gas-phase reaction BMe(NMe2)2 → B(NMe2)2 + Me; r²SCAN-D4//PBE0-D3(BJ) (remark: not checked against measurements); bond strength as the dissociation enthalpy at T = 298 K: 384.4 kJ/mol
gaseous SnH2(SiH3), name: dihydrido(silyl)tin; binary-encounter-Bethe (BEB) theory on Hartree-Fock orbitals with an ωB97M-V threshold (remark: not checked against measurements); total electron ionization cross section at 8 eV: 0.0264 Å²; total electron ionization cross section at 10 eV: 0.459 Å²; total electron ionization cross section at 12 eV: 1.08 Å²; total electron ionization cross section at 15 eV: 2.67 Å²; total electron ionization cross section at 20 eV: 5.19 Å²; total electron ionization cross section at 30 eV: 8.24 Å²
clean (0001) facet of Ru, (1-ethyl-1,4-cyclohexadiene)(ethylbenzene)ruthenium adsorbed on a full inhibitor layer of bis(dimethylamino)dimethylsilane (bound by SiMe2(NMe2)2 → SiC6H17N2* + ½ H2; 1.9 per nm²), 1.57 nm² cell, gas at 10 Pa; transition-state theory on optB88-vdW//r²SCAN+rVV10 (remark: not checked against measurements; with estimated vibrations); log10 of the equilibrium fractional coverage of the molecular (non-dissociated) precursor state at 250 °C, ignoring its reactions: -6.6
a shorted capacitor of wurtzite Al0.67Sc0.33N (0001) between Au(111) electrodes, 8 cation planes thick, ordered alloy with zigzag chains of the rarer cation, fcc Au strained to fit the film, abrupt single-domain model, at the interface that the polarization points toward; r²SCAN+rVV10 (remark: not checked against measurements; an electrode reconstructed); number of contacts from film Al to electrode Au, normalized by interface area: 7.2 per nm²; minimum d(Al–Au) across the interface (film Al, electrode Au): 2.59 Å; average Al(film)–Au(electrode) contact distance: 2.64 Å; number of contacts from film Sc to electrode Au, normalized by interface area: 14.5 per nm²; minimum d(Sc–Au) across the interface (film Sc, electrode Au): 2.89 Å; average Sc(film)–Au(electrode) contact distance: 3.19 Å
In2O3 in the amorphous state, reaction In-O + HF → In-F + H-O of one molecule with one In-O bond, lowest found in a search over such bonds; PBE0-D3(BJ) on r²SCAN+rVV10 geometries (remark: the same calculation in r2SCAN+rVV10 missed its lab check on reaction energies; a learned potential made the glass; the search is unsure in glasses with a metal; the attacked bond doesn't fully break); energy of the product minus that of the free molecule plus the empty glass: -1.24 eV
InGaZnO4 in the amorphous state, In atom (bonded to 6 O; 3.30 Å from the defect) at interstitial H (charge -1; as H on metal; nearest metals Zn at 1.7 Å, Ga at 1.9 Å, In at 3.0 Å, In at 3.3 Å and Zn at 3.4 Å); HSE06 on r²SCAN geometries (remark: such values missed their lab check, which had only other elements; a learned potential made the glass; usually not the lowest form at this charge); quadrupole coupling constant C_Q of ¹¹⁵In: -216 MHz
beta-Si3N4 (0001) (clean surface), C atom (in C9H24HfN3; bonded to 3 H, N and Hf) of the adsorbed product of the step Hf(NEtMe)4 → Hf(NEtMe)3* + NEtMe*, coverage 0.67 per nm²; HSE06 ΔSCF on r²SCAN+rVV10 geometries (remark: its lab check passed, but had no case like this; the surface is metastable, as it has a lower form; the product may have lower forms); C 1s BE (vs. E_vac of the adsorbate-free surface, one-point calibration to experiment): 292.76 eV
V_O with added N near the a-Al2O3/a-InGaZnO4 interface, 0.2 Å into the amorphous InGaZnO4 from interface 1; DFT (r2SCAN) (remark: one site in one model; a metastable level in HSE06; the glass itself may hold the carrier; includes a wider rearrangement of the stack; the same calculation in HSE06 missed its lab check); Fermi level above the amorphous InGaZnO4 VBM at which charge states +4 and +3 have equal formation energy: 1.10 eV; Fermi level above the amorphous InGaZnO4 VBM at which charge states +3 and +2 have equal formation energy: 0.74 eV
gaseous Ti(NMe2)(OH)2⁺, singlet, cation of: (dimethylamido)dihydroxotitanium; ωB97X-D3(BJ); charge on the Ti atom from Hirshfeld population analysis (HPA): 0.93 e; NMe₂ fragment Hirshfeld charge: 0.23 e; Hirshfeld group charge of each hydroxido ligand: -0.08 e
Ag in No. 225, cleavage along the (100) plane, cut between atomic planes 2.05 Å apart; DFT (r2SCAN); traction at a rigid opening displacement of 1.4 Å: 7.50 GPa; traction at a rigid opening displacement of 1.9 Å: 4.44 GPa; traction at a rigid opening displacement of 2.6 Å: 1.95 GPa; traction at a rigid opening displacement of 3.6 Å: 0.46 GPa
gaseous HfMeF, name: fluoro(methyl)hafnium; r²SCAN-D4//ωB97X-D3(BJ) (remark: the spin-orbit correction may lower a closed shell slightly too much); Eel(S = 1) − Eel(S = 0): 0.31 eV
gas-phase protolysis Ir(acac)(CO)2 + HN(CH3)2 → Ir(N(CH3)2)(CO)2 + Hacac, Hacac: acetylacetone (enol), acac: acetylacetonate; PBE0-D3(BJ)//ωB97X-D3(BJ) (remark: the same calculation in ωB97M-V missed its lab check on transition metals' reaction enthalpies); ΔH of reaction at 298 K: 112.6 kJ/mol
polar o-HfO2 with 6.25% of the cations replaced by Ce, (111) film at +1% biaxial strain, one quasi-random Hf30Ce2O64 cell, uniform polarization reversal through the tetragonal structure; HSE06 on r²SCAN+rVV10 geometries; theoretical Eg (at the transition state): 4.18 eV
reaction C2* → 2 C* on Si-terminated ZrSi2(021) (axes c < a < b); RPBE//rev-vdW-DF2 (remark: not checked against measurements); reaction energy for separately adsorbed reactants and products: -0.56 eV
gaseous Co(O)H, name: hydridooxocobalt; ωB97X-D3(BJ); ZPE: 0.176 eV
peroxide defect formed by hole self-trapping (charge state +2) in amorphous In-Ga-Zn-O (In:Ga:Zn = 3:1:1), on atoms within a few Å of an O site at the top of the valence band, originally bonded to Zn at 1.87 Å, Ga at 1.92 Å, In at 2.03 Å; DFT (r2SCAN) (remark: a learned potential made the glass; not checked against measurements, and a related check on crystals missed; one site in one model); (2+/0) thermodynamic transition level below the conduction band edge: 0.92 eV; (2+/0) thermodynamic transition level above the valence band edge: 0.02 eV
monoclinic HfO2 in P21/c, interstitial B, net spin 0 μB at charge +3 and 1 μB at charge +2, in a metastable form at charge +2; DD-r²SCAN (remark: one charge is never the lowest (negative U)); total mass-weighted distortion ΔQ (+3/+2): 3.05 amu^½ Å; max. atomic displacement, +3/+2: 0.16 Å
adsorbed HCl on clean AlN(10-10), coverage 1.08 per nm², reacted: split into Cl (on Al) and H (on N), 1 Cl-H bond opened; rev-vdW-DF2//r²SCAN+rVV10 (remark: not checked against measurements); ΔE_ads, reactive, from the gas phase (exothermic < 0): -3.24 eV
aqueous H2O2 oxidation of the Si-C bond in a SiF3-CH3 cluster representing low-k SiCOH, 3 further explicit waters, etchant at 1 mol/L, multistep oxidation; ωB97M-V/C-PCM//B3LYP-D4 (remark: this method missed its lab check; probably too high, as this functional overestimates saddles with a long O-O bond); Gibbs energy of the second transition state relative to the separated reactants (C-O forms, Si-C breaks and O-O breaks, 25 °C): 142.0 kJ/mol
[Cu(H2O)6]²⁺ + CH5N ⇌ [Cu(CH5N)(H2O)5]²⁺ + H2O in water, ligand, in any protonation state: methylamine; ωB97M-V/SMD//B3LYP-D4 with no outer waters (remark: this method missed its lab check; the method's mean absolute error on like measurements is 8.1 log units); lg K for complex formation at 25 °C: 7.3; standard Gibbs free energy change for the reaction at 25 °C: -41.8 kJ/mol
rearranged CoOBr⁺ → CoBr + O⁺ (gas phase); ωB97M-V//ωB97X-D3(BJ) (remark: not checked against measurements; unsure, as CCSD(T) disagrees); energy of dissociation at 0 K: 7.62 eV
gas-phase reaction B(NMe2)(OiPr)2 → B(NMe2)(OiPr) + OiPr; a collision-limit estimate on ωB97M(2)//PBE0-D3(BJ) (remark: not checked against measurements); upper-limit estimate of log10(k∞ / s⁻¹) at T = 200 °C: -38.3; upper-limit estimate of log10(k∞ / s⁻¹) at T = 300 °C: -27.9; upper-limit estimate of log10(k∞ / s⁻¹) at T = 400 °C: -20.6
isolated Au atom on substrate-free 1T-HfS2 single layer with a cross-layer S vacancy pair on nearest-neighbour top and bottom sites; HSE06+rVV10 on r²SCAN+rVV10 geometries (remark: the same calculation in r2SCAN+rVV10 missed its lab check); E_sheet + E_free atom − E_sheet+atom at the most stable site: 4.30 eV; ΔETS for atom permeation, referenced to the gas-phase atom: -2.91 eV; ΔE at the most stable site, relative to an adatom on the defect-free sheet: -3.30 eV; energy relative to an adatom on the pristine sheet at the transition state for passing through: -1.91 eV
amorphous Ga-Zn oxide (Ga:Zn = 5:1), Zn atom (neighbours O at 2.01, 2.01 and 2.15 Å; H at 1.68 Å; nearest metal Ga at 3.06 Å; 1.68 Å from the defect) at interstitial H (charge -1; as H on metal; nearest metals Zn at 1.7 Å, Ga at 1.7 Å, Zn at 3.1 Å, Ga at 3.2 Å and Zn at 3.2 Å); DFT (r2SCAN) (remark: such values missed their lab check; a learned potential made the glass; usually not the lowest form at this charge; includes a lasting rearrangement of the glass); ⁶⁷Zn quadrupolar coupling constant C_Q: -18.4 MHz; quadrupolar asymmetry: 0.87
In substituting for one Ti atom at a depth of 4.0 Å in Al-terminated Al3Ti(110); rev-vdW-DF2; height h of In above the top atoms of the bare surface: -3.58 Å; off-site relaxation distance of indium: 0.44 Å; In–Al nearest-neighbour distance: 2.81 Å; Bader net atomic charge Q(In): -0.64 e; largest atomic displacement in the host lattice: 0.53 Å
methyl-terminated OSG (SiCOH) with Me/Si = 1.0 (Si22C22O33H66 cell), reaction Si-O + HCl → Si-Cl + H-O of one molecule with one Si-O bond, at one 1.64 Å bond picked for a low transition state, with the attacked Si bonded to O at 1.62, O at 1.64, O at 1.65 and C at 1.84 Å, and the leaving O to 2 Si at an angle of 127° to the bond; r²SCAN on r²SCAN+rVV10 geometries (remark: not checked against measurements; the glass is a bond-switching model); energy of the pre-reaction complex relative to the gas-phase molecule and the bare glass: -0.28 eV
3C-SiC in No. 216, Fe incorporated on the C sublattice (Fe_C), neutral, Fe relaxed off the site, like an interstitial beside a vacancy; DFT (r2SCAN); on-site IFC of Fe (softest axis): 13.1 eV/Å²; intermediate principal on-site spring constant k_mid of iron: 28.0 eV/Å²; on-site force constant of Fe along the stiffest direction: 28.0 eV/Å²
OH-terminated amorphous SiO2 (4.1 OH nm⁻²), reaction Ru(tmm)(CO)3 → Ru(tmm)(CO)2* + CO (Ru(tmm)(CO)3 = tricarbonyl(trimethylenemethane)ruthenium) at a full inhibitor layer of CF3COOH (bound by CF3COOH + OH* → C2O2F3* + H2O; 3.4 per nm²), 1.45 nm² cell, gas at 10 Pa; transition-state theory on rev-vdW-DF2//r²SCAN+rVV10 (remark: not checked against measurements; an unconfirmed saddle; one patch of a glass that a learned potential made; the slab has a lower form; with estimated vibrations); log10 of the rate constant from the adsorbed state in s⁻¹ at 250 °C: -9.9
bare Ir(111), surface Ir atom (bonded to H and 9 Ir, and to Si of the adsorbate; 0.1 Å above the adsorbate-free surface's top heavy atom; one of 3 alike) beside reacted SiH3(NEt2) (split into C4H10NSi (on Ir) and 3 × H (on Ir)), coverage 0.98 per nm²; r²SCAN on r²SCAN+rVV10 geometries (remark: other products may be lower); ground-state Bader charge of Ir: -0.47 e; net Bader charge of the core-ionized iridium atom, core-hole charge included: -0.56 e; CLS_max − CLS_min for Ir 4f7/2 over like atoms (initial state): 0.18 eV
reactant-side complex (gas-phase ligand exchange, MoO2Br2 + Zn(C2H5)2 → MoO2(C2H5)Br + Zn(C2H5)Br), singlet; ωB97M-V//ωB97X-D3(BJ) (remark: not checked against measurements); enthalpy relative to the separated reactants at 298 K: -22.0 kJ/mol
an isolated pair of neutral Ti and Ir atoms, lowest electronic state found; scalar-relativistic r²SCAN; HOMO level at 0.3 Å separation: -5.09 eV; HOMO level at 0.35 Å separation: -5.35 eV; HOMO level at 0.4 Å separation: -4.74 eV; HOMO level at 0.45 Å separation: -2.53 eV; HOMO level at 0.5 Å separation: -2.62 eV; HOMO level at 0.6 Å separation: -2.43 eV
SiI3N(C(CH3)(NCH(CH3)2))(CH(CH3)2)* on Co/Si-terminated CoSi2(110); detailed balance with unit sticking on optB88-vdW//rev-vdW-DF2 (remark: the same calculation in rev-vdW-DF2 missed its lab check on binding energies; a lower, chelated state may have been missed); log10 of the desorption rate constant in s⁻¹ at 200 °C: 7.8; log10 of the desorption rate constant in s⁻¹ at 300 °C: 9.7; log10 of the desorption rate constant in s⁻¹ at 400 °C: 11.0